Calculated properties

ωB97M-V//ωB97X-D3(BJ) predicts that the reaction CF3CH=CHF(g) + e⁻ → CHFCHCF2(g) + F⁻(g) (parent molecule: (E)-1,3,3,3-tetrafluoropropene) (remark: not checked against measurements) has a thermochemical threshold energy at 0 K of 1.63 eV. B2GP-PLYP-D3(BJ)//ωB97X-D3(BJ) predicts that the gas-phase dissociative electron attachment e⁻ + TiCp2Cl → TiCpCl⁻ + Cp (remark: not checked against measurements; a ground state's spin is unsure) has a thermochemical threshold energy at 0 K of 3.29 eV.